First-principles data

CsCaInBr6 (P312, trigonal), potassium-on-cesium substitution (KCs), 1 in 6 by optB88-vdW (remark: doubtful: it includes the strain energy of another functional's geometry) -> ΔE_sub 0.26 eV
Cu6ZnGa (P-6m2, hexagonal), palladium-on-copper substitution (PdCu) (site 1 of 2), 1 in 18 by r2SCAN+SOC -> ΔE_sub -0.68 eV
BaIrCu (C2/m, monoclinic), strontium-on-barium substitution (SrBa), 1 in 12 by hybrid DFT (HSE06) -> ΔE_sub -0.11 eV
InGaZnO4 (R3m, rhombohedral), bromine-on-oxygen substitution (BrO) (next to 3 Ga), 1 in 28 by mBEEF (remark: doubtful: it includes the strain energy of another functional's geometry) -> ΔE_sub 6.35 eV
W3MoSe3Te5 (P3m1), Nb substituting for W (next to 6 Se), 1 in 9 by SOGGA11 (remark: doubtful: it includes the strain energy of another functional's geometry) -> ΔE_sub -1.24 eV
IrAl2 (P31m, trigonal), zinc-on-aluminum substitution (ZnAl) (13-fold site), 1 in 36 by hybrid DFT (HSE06) (remark: doubtful: it includes the strain energy of another functional's geometry) -> ΔE_sub 0.88 eV
Ti2NbRu6Al3 (P-3m1, trigonal), tantalum-on-niobium substitution (TaNb), 1 in 4 by DFT (r2SCAN) -> ΔE_sub -0.31 eV
Zr4CuP (P4/mcc, tetragonal), carbon-on-phosphorus substitution (CP), 1 in 4 by hybrid DFT (HSE06) -> ΔE_sub 3.31 eV